LiBaLaCl6 (P-31c) was studied in r²SCAN+rVV10 shifted to the HSE06 gap, where its photon energy hν at the 1 per micron onset of direct absorption equals 6.65 eV, its calculated absorption onset energy minus bandgap equals 0.08 eV, its photon energy hν at the 10 per micron onset of direct absorption equals 6.72 eV, its α at 589 nm (direct transitions only) equals 0.00 per μm and its photovoltaic efficiency limit of a 0.5 μm film from direct optical transitions equals 0.0 %.
Within r²SCAN+rVV10, RbAsSe3 (P2_1) is found to have an average electron effective mass of 0.51 m0.